Calculated properties

When monoclinic K$_{3}$GaP$_{2}$ [C2/c] is calculated with DFT-PBE (remark: without LO-TO splitting), the highest Γ-point phonon frequency is 462 cm-1. When rhombohedral NiSnSb$_{2}$ [R3m] is calculated with SevenNet-0 (machine-learned potential) (remark: without LO-TO splitting), the highest Γ-point phonon frequency is 226 cm-1. We ran MACE-MPA-0 (machine-learned potential) on rhombohedral Ga$_{5}$P$_{2}$As$_{2}$Sb [R3m] (remark: without LO-TO splitting) and found that its highest Γ-point phonon frequency is 348 cm-1. We ran PET-MAD-S 1.6 (machine-learned potential) on monoclinic In$_{3}$GaSb$_{4}$ [Cm] (remark: without LO-TO splitting) and found that its highest Γ-point phonon frequency is 200 cm-1.